DFT results

When Zr2GeSiO8 (#115) (under biaxial strain of +1.5% in the (100) plane) is calculated with PBEsol (remark: doubtful), the direction-averaged hole mass m_h (harmonic mean) is 2.442 mₑ.

We ran LDA on GaInZn3O6 (#160) and found that its direction-averaged hole mass m_h (harmonic mean) is 1.005 mₑ.

When CaMg2AsBi (P3m1) is calculated with LDA, the direction-averaged hole mass m_h (harmonic mean) is 0.196 mₑ.

When ZnLiF3 (#62) is calculated with PBE, the direction-averaged hole mass m_h (harmonic mean) is 2.214 mₑ.